## Cu6TiWS8 in F-43m
r2SCAN+rVV10 results
net magnetization: 0.00 Bohr magnetons per atom

## beta-AuTi3 (210) surface in Pm-3n, cubic
DFT (PBEsol) results
E_vac − EF: 3.98 eV

## SmPtGe2 in Immm, (105) surface
DFT (r2SCAN) results
E_vac − EF: 4.00 eV

## Sc2Zr in C2/m
DFT (r2SCAN) results
ΔEf: 0.00 eV/atom

## NaCl-type scandium monosulfide
DFT (LDA) results
net magnetization: 0.00 Bohr magnetons per atom

## Zr2IrAl3 in P63/mmc, (21-30) surface
DFT (r2SCAN) results
surface energy σ: 1.88 J m-2

## Ca3PN in Pm-3m
DFT (r2SCAN) results
ΔEf: -1.22 eV/atom

## orthorhombic WZrN2 in Pnma, orthorhombic
DFT (r2SCAN) results
G-modulus: 159 GPa
Young's modulus of elasticity: 405 GPa